First-principles data

Within PBEsol, Yb2CoNi3Si4 (C222) (remark: doubtful) is found to have a density of states within about 0.4 eV of the Fermi level of 2.424 states/eV per atom.
Within HSE06, Pb substituting for Ag in Mg2AgInSe4 (Cm) (1 in 4) is found to have a calculated widest gap near the Fermi level of 0.740 eV and a calculated gap between filled and empty levels of 0.000 eV.
Within r2SCAN, a ScZrSi(100) slab (P4/nmm) (8.0 Å film) is found to have a surface energy of 1.61 J/m2.
a Ti2ZnGe3(010) slab (Amm2) (5.5 Å film) was studied in AM05 (remark: doubtful: the cells may differ in a second way, such as a distortion that only some of them made, so their differences needn't come from the stated change), where its density of states within about 0.2 eV of the Fermi level equals 1.046 states/eV per atom.
Within r2SCAN, an ordered Cd0.8Hg0.2S(010) slab (Imm2) (10.3 Å film) is found to have a surface energy of 0.46 J/m2.
Zr substituting for Sc in YScCu2Ga2 (P-3m1) (1 in 6) was studied in r2SCAN+SOC (remark: doubtful: it includes the strain energy of another functional's geometry), where its substitution energy equals 0.26 eV.
The (11-20) surface of NaYTl2Cl6 (R-3) (11.3 Å film) was studied in PBEsol, where its electron affinity equals 3.18 eV.
Within LDA, a BaBi2O6(11-20) slab (P-31m) (5.6 Å film) is found to have an electron affinity of 6.49 eV.
A film with its surfaces parallel to the (010) planes of Au3In5Sn (about 14 Å thick ({110} on the underlying cubic axes), with Ag for the outermost In) was studied in PBEsol, where its work function equals 4.48 eV.
a RuPtO4(010) slab (P21/c) (6.7 Å film) was studied in PBEsol+DMFT, where its largest lasting moment of a d shell in the paramagnet equals 1.031 μB, its largest instantaneous moment of a d shell equals 1.881 μB and its mass enhancement of the quasiparticles equals 1.754.
Within PBEsol, a neutral Mo interstitial in TlMo2O2Cl7 (P-1) (24-atom cell) is found to have a largest shift of a host atom of 0.916 Å.
Within HSE06, a K2OsBr6(110) slab (C2/m) (11.7 Å film) is found to have a surface energy of 0.05 J/m2.
Ba2Sr2Zn (Fmmm) was studied in vdW-DF3-opt1, where its density of states within about 0.4 eV of the Fermi level equals 1.215 states/eV per atom.
a Ca4Zn3In(100) slab (I4/mmm) (7.8 Å film) was studied in PET-OMat-S (machine-learned potential), where its surface energy equals 0.57 J/m2.
a Co2Pd3Ni4(110) slab (C2/m) (10.2 Å film) was studied in r2SCAN, where its density of states within about 0.2 eV of the Fermi level equals 0.958 states/eV per atom, its spin polarisation near the Fermi level equals -74.54 % and its largest spin moment on one atom equals 2.229 μB.
Within HSE06, a FePd2Au(110) slab (P4/mmm) (7.8 Å film) is found to have a calculated band gap of 0.00 eV.